Simulation summary

An In atom (neighbours O at 2.02, 2.05, 2.13, 2.14 and 2.62 Å; nearest metal Zn at 3.08 Å; 2.41 Å from the defect) at an O vacancy (charge +2; the missing O was bonded to 3 In and 1 Zn; nearest metals In at 2.2 Å, In at 2.4 Å, In at 2.8 Å, In at 3.3 Å and Zn at 3.5 Å) in underdense amorphous InGaZnO₄ of density 5.53 g/cm³ was studied in r²SCAN (remark: not checked against measurements; a learned potential made the glass; includes a lasting rearrangement of the glass; without the cell's charged background, about 0.2 eV higher per unit of positive charge; with the core hole its sign may differ), where its initial-state chemical shift of the In 1s binding energy from its mean in the defect-free film equals 0.18 eV and its In 1s binding energy shift in the initial-state approximation, relative to the same atom without the defect equals 0.55 eV.